DFT results

Formula & Space group & Case & Method & Remark & Result \\
\hline
SrPdSb & P-6m2 & (11-20) surface, 6.8 Å film & TASK & - & electronic DOS in a window of about ±0.2 eV centered on the Fermi energy 0.789 states/eV per atom \\
WMo & Cmme & (010) surface, 8.9 Å film & PBEsol & - & electronic DOS in a window of about ±0.2 eV centered on the Fermi energy 0.800 states/eV per atom \\
Co2AgSn4 & R-3m & (10-11) surface, 3.6 Å film & r2SCAN+rVV10 & doubtful & electronic DOS in a window of about ±0.2 eV centered on the Fermi energy 0.726 states/eV per atom \\
Zr2Ti2N3 & C2/m & (001) surface, 15.3 Å film & MS0 & - & electronic DOS in a window of about ±0.2 eV centered on the Fermi energy 0.495 states/eV per atom \\
tetragonal In$_4$Ag & No. 87 & - & HISS & - & electronic DOS in a window of about ±0.2 eV centered on the Fermi energy 0.388 states/eV per atom \\
orthorhombic Cu$_2$Mg$_2$Ca & No. 36 & (110) surface, 8.1 Å film & LDA & - & electronic DOS in a window of about ±0.2 eV centered on the Fermi energy 0.561 states/eV per atom \\
Heusler InCu$_2$Zr & - & (110) surface, 9.0 Å film & PBEsol & - & electronic DOS in a window of about ±0.2 eV centered on the Fermi energy 0.503 states/eV per atom \\
triclinic MnS$_5$F & No. 1 & - & HSE06 & - & electronic DOS in a window of about ±0.2 eV centered on the Fermi energy 0.250 states/eV per atom; near-E$_F$ spin polarization 32.38 %; largest local spin magnetic moment μ$_{spin}$ 4.069 Bohr magnetons \\
MoCuAl4 & P4/mmm & (101) surface, 16.9 Å film & r²SCAN & - & electronic DOS in a window of about ±0.2 eV centered on the Fermi energy 0.549 states/eV per atom \\
tetragonal Au$_2$Zr & No. 139 & (100) surface, 7.1 Å film & HISS & - & electronic DOS in a window of about ±0.2 eV centered on the Fermi energy 0.483 states/eV per atom \\
tetragonal Al$_5$Ni$_2$Pt$_2$Ru & No. 99 & (110) surface, 6.4 Å film & r²SCAN & doubtful & electronic DOS in a window of about ±0.2 eV centered on the Fermi energy 0.421 states/eV per atom \\
rhombohedral ReCsCl$_6$ & No. 148 & (11$\bar{2}$0) surface, 9.3 Å film & PBEsol & - & electronic DOS in a window of about ±0.2 eV centered on the Fermi energy 0.695 states/eV per atom; near-E$_F$ spin polarization 100 %; largest local spin magnetic moment μ$_{spin}$ 1.234 Bohr magnetons \\
monoclinic PtTe$_5$ & No. 10 & - & rVV10 & - & electronic DOS in a window of about ±0.2 eV centered on the Fermi energy 0.276 states/eV per atom \\
MoSi2-type Ti2Pd & I4/mmm & (101) surface, 14.7 Å film & mBEEF & - & electronic DOS in a window of about ±0.2 eV centered on the Fermi energy 0.862 states/eV per atom \\
Al$_4$CoY$_2$Ge$_2$ & - & (001) thin film, about 10 Å thick (on the ordered crystal's own axes), with La for the outermost Y & AM05 & - & electronic DOS in a window of about ±0.2 eV centered on the Fermi energy 0.596 states/eV per atom \\
CrPd2Au6 & C2/m & (001) surface, 6.1 Å film & TM & not the ground state & electronic DOS in a window of about ±0.2 eV centered on the Fermi energy 0.558 states/eV per atom; near-E$_F$ spin polarization 30.61 %; largest local spin magnetic moment μ$_{spin}$ 3.434 Bohr magnetons \\
tetragonal HfScMg & No. 129 & - & WC & - & electronic DOS in a window of about ±0.2 eV centered on the Fermi energy 0.910 states/eV per atom \\
trigonal In$_2$Rh$_3$Mg & No. 164 & (10$\bar{1}$0) surface, 7.7 Å film & r²SCAN & - & electronic DOS in a window of about ±0.2 eV centered on the Fermi energy 0.419 states/eV per atom \\
tetragonal PdCoLaP$_2$ & No. 129 & - & r²SCAN & - & electronic DOS in a window of about ±0.2 eV centered on the Fermi energy 0.384 states/eV per atom \\
Pt3In8Ga & Pm-3m & (111) surface, 3.7 Å film & r2SCAN+SOC & doubtful & electronic DOS in a window of about ±0.2 eV centered on the Fermi energy 0.589 states/eV per atom \\
orthorhombic IrLaCa$_2$ & No. 62 & (100) surface, 11.3 Å film & mBEEF & - & electronic DOS in a window of about ±0.2 eV centered on the Fermi energy 1.010 states/eV per atom \\
Mg4Pt2Ag & R-3m & (0001) surface, 14.2 Å film & TM & - & electronic DOS in a window of about ±0.2 eV centered on the Fermi energy 0.368 states/eV per atom \\
Mg2InN & P63/mmc & (11-20) surface, 4.8 Å film & HSE06 & - & electronic DOS in a window of about ±0.2 eV centered on the Fermi energy 0.409 states/eV per atom \\
tetragonal IrRuCaSi$_2$ & No. 119 & (100) surface, 8.2 Å film & PBEsol & - & electronic DOS in a window of about ±0.2 eV centered on the Fermi energy 0.583 states/eV per atom \\